Crystal; Space group; Case; Theory; Remark; Result; expt.
cesium thallium antimonide (Cs2TlSb); P21/m; (0 1 0) face, film thickness 7.1 Å; MS0; doubtful: it includes the strain energy of another functional's geometry; surface energy 0.21 J/m²; -
intermetallic FePd2Au; P4/mmm; neutral O_i center, 32-site supercell, all Δμ = 0 relative to the elemental phases; DFT-r2SCAN; doubtful: it includes the strain energy of another functional's geometry; formation energy 2.76 eV; -
calcium tungsten oxide (CaWO4); I41/a; (1 0 1) face, film thickness 4.7 Å; DFT-HSE06; -; ionization potential 8.36 eV; -
copper phosphide (Cu8P); I4/mmm; -; vdW-DF2; -; density of states within about 0.2 eV of the Fermi level 0.292 states/eV per atom; -
scandium silver indium selenide (Sc3Ag3InSe8); R-3m; -; r²SCAN+D3(BJ)-ATM; -; density of states within about 0.4 eV of the Fermi level 0.418 states/eV per atom; -
2H-WS2; P63/mmc; -; r²SCAN+D3(BJ); -; "lattice constant a 3.169 Å; lattice constant c 12.39 Å; density 7.640 g/cm³; mean distance to the nearest neighbour 2.405 Å; mean distance from S to its 3 nearest neighbours 2.405 Å"; a = 3.154, c = 12.362 Å (tungstenite), density = 7.5 g/cm³ (C7)
chalcopyrite CuGaSe2; I-42d; -; r²SCAN0; -; "computed widest gap near the Fermi level 2.244 eV; computed gap between filled and empty levels 2.244 eV"; band gap = 1.67 eV (chalcopyrite, direct)
copper bismuth oxide (Cu7BiO12); Im-3; -; r²SCAN+D3(BJ); -; density of states within about 0.4 eV of the Fermi level 0.366 states/eV per atom; -